First-principles data

Crystal, Symmetry, System, Theory, Result
ScYN2, Pmmm, -, LAK, harmonic average of the effective mass of holes over crystal directions 0.381 mₑ
KYS2, R-3m, +1% biaxial strain in the (11-20) plane, PBEsol, frequency of the lowest Γ-point optical mode (negative values denote imaginary frequencies) 99.56 cm⁻¹; ⟨ε_∞⟩ 4.970; n_∞ (orientational average) 2.229